ScHfIrRh [F-43m, no. 216], neutral Va_Rh center, 32-atom cell, from the pure elements / DFT-HSE06 (remark: doubtful: it includes the strain energy of another functional's geometry) / ΔE_f 1.49 eV
Y3MoC3 [Cmcm], neutral C vacancy (site 2 of 2), 28-atom cell, from the pure elements / DFT-PBEsol / ΔE_f 1.28 eV
Sc3InGa2N6 [Amm2, no. 38], neutral Va_Ga center (site 2 of 2), 24-atom cell, from the pure elements / OFR2 (remark: doubtful: it includes the strain energy of another functional's geometry) / ΔE_f 4.57 eV
Sr2MgGa7 [P-4m2, no. 115], neutral Va_Ga center (site 4 of 5), 30-atom cell, from the pure elements / PET-OMat-S (machine-learned potential) / ΔE_f 1.05 eV
ordered Ga0.4Al0.6P [I-4m2, no. 119], neutral O_i center, 50-atom cell, from the pure elements / DFT-HSE06 / ΔE_f -1.83 eV
In3Al3P2Sb4 [P1, no. 1], neutral P_Al center (site 1 of 3), 24-atom cell, from the pure elements / DFT-HSE06 (remark: doubtful: it includes the strain energy of another functional's geometry) / ΔE_f 2.39 eV
Ca3Pd2 [P4/mbm, no. 127], neutral B_i center, 30-atom cell, Ca-rich / vdW-DF3-opt2 (remark: doubtful: it includes the strain energy of another functional's geometry) / ΔE_f 1.34 eV
MgScCuZn [F-43m, no. 216], neutral Mg_Cu center, 32-atom cell, from the pure elements / DFT-HSE06 (remark: doubtful: it includes the strain energy of another functional's geometry) / ΔE_f 0.67 eV
Sr5InGa5 [P-6m2, no. 187], neutral He_i center, 33-atom cell, from the pure elements / DFT-HSE06 (remark: doubtful: it includes the strain energy of another functional's geometry) / ΔE_f 1.40 eV
Ba2Pt4NiGe3 [P-4m2, no. 115], neutral Va_Pt center (site 1 of 3), 30-atom cell, from the pure elements / MACE-MPA-0 (machine-learned potential) / ΔE_f 1.08 eV
La3IrAu [Cmcm, no. 63], neutral H_i center, 30-atom cell, from the pure elements / r²SCAN+SOC (remark: doubtful: it includes the strain energy of another functional's geometry) / ΔE_f -0.84 eV
Ag2ZnGeTe4 [I-42m], neutral Zn vacancy, 32-atom cell, from the pure elements / DFT-HSE06 (remark: doubtful: it includes the strain energy of another functional's geometry) / ΔE_f 2.27 eV
BaSn2O3 [C2, no. 5], neutral Va_Ba center (4-fold site), 36-atom cell, from the pure elements / PET-MAD-S 1.6 (machine-learned potential) / ΔE_f 6.90 eV
MgPb5S2Se4 [P-1, no. 2], neutral Se_Pb center (next to 2 S and 4 Se), 36-atom cell, from the pure elements / MACE-MPA-0 (machine-learned potential) / ΔE_f 1.85 eV
Mn2Fe4PdNi5 [P2/m, no. 10], neutral Va_Fe center (next to 2 Fe, 2 Mn and 8 Ni), 24-atom cell, from the pure elements / DFT-PBEsol / ΔE_f 1.79 eV
Mg4Ni5Sn6 [Cm, no. 8], neutral Va_Mg center (site 3 of 4), 45-atom cell, from the pure elements / DFT-r2SCAN / ΔE_f 2.08 eV
Pd2OCl2 [I4_1/amd, no. 141], neutral Va_Pd center, 30-atom cell, from the pure elements / DFT-HSE06 (remark: doubtful: it includes the strain energy of another functional's geometry) / ΔE_f 3.12 eV
MgY2S3 [P-3m1, no. 164], neutral Va_S center (next to 6 Y), 24-atom cell, from the pure elements / DFT-HSE06 (remark: doubtful: it includes the strain energy of another functional's geometry) / ΔE_f 4.67 eV
Cd2HgS2Se [I-4m2], neutral Hg-on-Cd antisite, 30-atom cell, from the pure elements / optB88-vdW / ΔE_f 0.73 eV
InGa5AlAs7 [R3m, no. 160], neutral Va_As center (site 5 of 7), 42-atom cell, from the pure elements / AM05 (remark: doubtful: it includes the strain energy of another functional's geometry) / ΔE_f 1.58 eV
In5Al2N2P5 [Imm2, no. 44], neutral Va_P center (site 5 of 5), 28-atom cell, from the pure elements / DFT (LDA) (remark: doubtful: it includes the strain energy of another functional's geometry) / ΔE_f 2.15 eV
InGa3P3As [Pm, no. 6], neutral P_In center, 32-atom cell, from the pure elements / DFT-HSE06 (remark: doubtful: it includes the strain energy of another functional's geometry) / ΔE_f 2.43 eV
Ti4MoC4N [R-3m, no. 166], neutral Ti_Mo center, 40-atom cell, from the pure elements / DFT-HSE06 (remark: doubtful: it includes the strain energy of another functional's geometry) / ΔE_f -2.35 eV
Zr2TiS4Se2 [Cm, no. 8], neutral Se_S center (site 3 of 4), 36-atom cell, from the pure elements / DFT (LDA) (remark: doubtful: it includes the strain energy of another functional's geometry) / ΔE_f 0.49 eV